Q: What does r2SCAN give for a neutral nitrogen vacancy defect (Vac_N) in Mg₃NSb (Pm3̄m) (N-rich conditions)?
A: The formation enthalpy is 3.20 eV.

Q: What does r2SCAN give for Hf4SnC3 (P63/mmc)?
A: The total magnetic moment per atom is 0.00 μB per atom.

Q: What does r2SCAN give for Ir₇Zn (Fm3̄m)?
A: The shear modulus of elasticity is 179 GPa and the Young modulus is 456 GPa.

Task: estimate the r2SCAN result for the (105) surface of SSc₃Se₂ (Immm).
Answer: surface energy γ 0.63 J/m2

Q: What does r2SCAN give for the (110) surface of chalcopyrite GeSb₂Zn (remark: on (110), nearest to Sb and Zn)?
A: The r2SCAN dissociative adsorption energy of N₂ (adjacent fragments) is 2.51 eV.

Q: What does r2SCAN+rVV10 give for AlLa₂Zn₅ (Amm2)?
A: The mass per unit volume is 6.52 g/cm^3, the ΔE vs. competing phases is 25 meV/atom, the cohesive energy is 2.97 eV atom⁻¹ and the N(E_F) is 0.45 per eV per atom.

Task: estimate the r2SCAN result for Cd₆MnO₈ (Fm3̄m).
Answer: mean atomic volume 13.2 Å³ per atom

Q: What does r2SCAN give for the (310) surface of A15 Mo3Sn (Pm-3n)?
A: The work function φ is 4.29 eV.